Computed values

| formula | symmetry | case | theory | surface energy [J/m²] |
|---|---|---|---|---|
| Ca3Ni7In2 | R3m | (01-12) surface, no spin | DFT (r2SCAN) | 1.17 |